Computed values

We ran SOGGA on tetragonal MgBeSe<sub>2</sub> (P-4m2) (remark: doubtful: the cell and its end members may not have kept one structure) and found that its energy of mixing from MgSe and BeSe in the F-43m structure is 70.66 meV/atom.